* LaPrAg2O5 (space group Cm): r²SCAN+SOC (remark: doubtful: it includes the strain energy of another functional's geometry) enthalpy of mixing ΔH_mix from the C2/m end members La2Ag2O5 and Pr2Ag2O5 5.283 meV atom⁻¹
* MgMnIn4S8 (space group #160), Hg replacing In (4-fold site), 1-in-8 replacement: DFT (r2SCAN) (remark: not the ground state) average DOS within approximately ±0.4 eV of the Fermi level 0.127 states/eV per atom, electron spin polarization in an energy window around E_F 99.90 %, cell spin magnetic moment 8.998 μB, maximum atom-resolved spin moment 4.289 μB
* In4SeS3 (space group #1): r²SCAN+D3(BJ) direction-averaged hole mass m_h (harmonic mean) 0.383 m₀, enthalpy of mixing ΔH_mix from the C2/m end members InSe and InS 3.915 meV atom⁻¹
* Mg2Pb3Se3TeS (space group Imm2): DFT (r2SCAN) atomic volume 26.8 Å³ per atom
* Ca3PdIn3Ge2 (space group #189): PET-OMat-S (machine-learned potential) (remark: without LO-TO splitting) highest-frequency Γ mode without LO–TO splitting 197 cm⁻¹
* WMoSe2Te2, neutral antisite W on the Mo sublattice in a sheet, supercell size: 36 atoms: hybrid DFT (HSE06) VBM depth below vacuum 5.24 eV
* indium arsenate (space group #63), neutral vacancy on the In sublattice, supercell size: 36 atoms: hybrid DFT (HSE06) (remark: doubtful) calculated max. energy gap near E_F 1.797 eV
* (101)-oriented SrNi2Ge2 surface (space group #139), 15.3 Å thick layer: rVV10 average DOS within approximately ±0.2 eV of the Fermi level 0.544 states/eV per atom